{"formula": "Ag2In2SeS3", "sg": "C2", "xc": "DFT-HSE06", "calculated Eg [eV]": 1.34}
{"formula": "Ti3Si4", "sg": "Cmcm", "case": "(114) surface", "xc": "DFT-r2SCAN", "specific surface energy [J m⁻²]": 1.34}
{"formula": "Ba24FeSn7O40", "sg": "C2", "xc": "DFT-r2SCAN", "volume per atom [Å^3/atom]": 19.0}
{"formula": "Ag8Cd3Zn12Ga8SnS32", "sg": "P1", "xc": "r2SCANh", "formation energy from the elements [eV atom⁻¹]": -0.79}
{"formula": "Ca3YPd4", "sg": "P4/mmm", "xc": "DFT-r2SCAN", "K0 [GPa]": 65}
{"formula": "Sr3Au4Al4", "sg": "I-43m", "xc": "DFT-PBEsol", "magnetic moment per atom [Bohr magnetons per atom]": 0.00}
{"formula": "NiBe8Ge3Si4P16", "sg": "I-4", "xc": "DFT-HSE06", "calculated Eg [eV]": 0.09}
{"formula": "Cd5In2Se8", "sg": "I-4m2", "xc": "r2SCAN+rVV10", "shear modulus μ [GPa]": 15, "E-modulus [GPa]": 41}